infinite-layer CaCuO2, Cd(Cu), 6.25% Cd
functional: PBEsol
density of states within about 0.4 eV of the Fermi energy: 0.168 states/eV per atom